At the TM level, hexagonal Ba-Ga-Al compound Ba3Ga2Al3 (P6_3/mmc, #194) shows an electronic density of states near the Fermi level (within about 0.4 eV) of 0.471 states/eV per atom.

At the HSEsol level, neutral antisite tungsten on the vanadium sublattice in rhombohedral Nb2VWC3 (niobium vanadium tungsten carbide) (R3m, #160) (28-atom cell) shows an electronic density of states near the Fermi level (within about 0.4 eV) of 0.281 states/eV per atom.

At the GGA-PBEsol level, a neutral Cu interstitial in CaCu2Al (R-3m) (32-atom cell, from the pure elements) shows a ΔEf of 0.60 eV.

According to r²SCAN, the (10-10) surface of Mn6Ge2P (P-62m) (21.9 Å film) has a vacuum work function of 4.27 eV.

According to HSE06, a (100) slab of tetragonal Fe2TlSe2 (iron thallium selenide) (I4/mmm, #139) (7.2 Å film) has a theoretical energy gap of 0.00 eV.

According to TASK, a (110) slab of Ba-Sr-In compound BaSrIn (about 14 Å thick, with La for the outermost Ba) has an electronic density of states near the Fermi level (within about 0.2 eV) of 1.133 states/eV per atom.

According to r²SCAN, Ta2Nb9 (C2/m) has a unit-cell parameter a of 13.62 Å, a cell parameter along the b axis of 4.672 Å, a c-axis lattice parameter of 7.179 Å, a density of 10.05 g/cm3, an average nearest-neighbor distance ⟨dNN⟩ of 2.836 Å and an angle between the a and c axes of the conventional cell of 120.0 deg.

At the GGA-PBEsol level, monoclinic ScAgSn2Se4 (scandium silver tin selenide) (P2/m, #10) shows a theoretical HOMO-LUMO energy gap ΔEHL of 0.000 eV.